DFT results

Formula & Case & Theory & Ru-O distance (reacting bond in the first reactant) [Å] & Ru-O Mayer bond order (reacting bond in the first reactant) & Hirshfeld charge on the Ru in the first reactant [e] & H-O distance (reacting bond in the second reactant) [Å] & H-O Mayer bond order (reacting bond in the second reactant) \\
\hline
gas-phase protolysis Ru(acac)2(CO)2 + HCOOH → Ru(HCOO)(acac)(CO)2 + Hacac & Hacac: acetylacetone (enol), acac: acetylacetonate & ωB97X-D3(BJ) & 2.05 & 0.96 & 0.45 & 0.97 & 0.95 \\